Simulation summary

r2SCAN+rVV10 run on Zr2NiGe (space group P2_1/m, No. 11) finished: electronic DOS in a window of about ±0.2 eV centered on the Fermi energy = 0.831 states/eV per atom
PET-OMat-S (machine-learned potential) run on ruthenium monoboride (RuB) (space group P6_3/mmc, No. 194) finished: volume = 10.3 Å³ per atom
LDA (VWN) run on CaYSbS (space group R3m, No. 160) finished: electronic DOS in a window of about ±0.2 eV centered on the Fermi energy = 0.107 states/eV per atom
PBEsol run on Cr2O (space group P-3m1, No. 164), lattice parameters set to V2O values (remark: without LO-TO splitting) finished: highest Γ-point phonon frequency = 329 cm^-1
r²SCAN run on K2CaMgF6 (space group Fm-3m, No. 225) finished: lowest ω_opt(Γ) (< 0 if imaginary) = -53.59 cm^-1, mean electronic dielectric constant ε_∞ = 2.013, direction-averaged n(0) = 1.419, n_e − n_o = 0.000
HSE06 run on TiW2Sn (space group Ama2) finished: electronic DOS in a window of about ±0.2 eV centered on the Fermi energy = 0.192 states/eV per atom
r²SCAN run on Ga2AlAsSb2 (space group I-4m2, No. 119) finished: formation energy = 0.07 eV per atom
HSE03+SOC run on BaZnGa2Al (space group I-4m2), +2% uniaxial strain along [001] finished: electronic DOS in a window of about ±0.2 eV centered on the Fermi energy = 0.277 states/eV per atom, strain-induced change in total energy = 1.960 meV/atom, uniaxial stress (+ tensile, − compressive) = 1.366 GPa
PBEsol run on Pd5Hg (space group C2/m, No. 12) finished: volume = 15.3 Å³ per atom
SOGGA run on Rh2Cd3AuZn6 (space group I4mm, No. 107) finished: volume = 15.3 Å³ per atom
optB86b-vdW+U+SOC run on La2B (space group R-3m) finished: theoretical E_g = 0.00 eV
HSE06 run on Li2Nb2Se3S (space group P3m1, No. 156), -1.5% axial strain in the [11-20] direction finished: volume = 17.1 Å³ per atom
HSE06+D3(BJ) run on carbon diselenide (CSe2) (space group R-3c, No. 167) finished: theoretical min. direct gap = 2.942 eV
PET-OMat-S (machine-learned potential) run on Cu2InGaS4 (space group I-42m) finished: elastic tensor component C44 = 40.95 GPa, ν_H = 0.315, speed of sound (longitudinal, polycrystalline) = 4.944 km s⁻¹, aggregate shear-wave velocity V_S = 2.569 km s⁻¹, θ_D^el = 313.6 K
r²SCAN run on ZrIn6 (space group Fm-3m, No. 225) finished: theoretical E_g = 0.00 eV
LDA (VWN) run on Nb4InB2P (space group P-6m2, No. 187) finished: theoretical E_g = 0.00 eV